Calculated properties

At the r2SCAN level, WNi3Pt12 [P4/mmm] shows a g(EF) of 1.00 per eV per atom.
At the r2SCAN level, Ti2NiGe2 [C2/m] shows a g(EF) of 0.58 per eV per atom.
According to r2SCAN, CaNi5Si3 [Cmcm] has a g(EF) of 0.43 per eV per atom.
According to r2SCAN, La6RuRhIn2 [R-3] has a g(EF) of 0.53 per eV per atom.
According to r2SCAN, ReCoB [Pnma] has a g(EF) of 0.62 per eV per atom.
At the r2SCAN level, VCuSb [P4/nmm] shows a g(EF) of 0.59 per eV per atom.
At the r2SCAN level, Ta2V2C3 [C2/m] shows a g(EF) of 0.50 per eV per atom.
According to r2SCAN, CaIn2GaSn [Cmcm] has a g(EF) of 0.40 per eV per atom.
According to r2SCAN, hcp Y has a g(EF) of 0.86 per eV per atom.
At the r2SCAN level, Cr4AlB6 MAB phase shows a g(EF) of 0.27 per eV per atom.
According to r2SCAN, Ru4ZnP2 [Pnma] has a g(EF) of 0.17 per eV per atom.
At the r2SCAN level, CaAg2Zn9 [R-3m] shows a g(EF) of 0.21 per eV per atom.
According to r2SCAN, SrRh6As4 [P-6m2] has a g(EF) of 0.48 per eV per atom.
According to r2SCAN, TaV2Ru [F-43m] has a g(EF) of 0.55 per eV per atom.
According to r2SCAN, VCrMn [P4mm] has a g(EF) of 0.46 per eV per atom.
According to r2SCAN+rVV10, Au3Ga2Te4 [C2/c] has a g(EF) of 0.14 per eV per atom.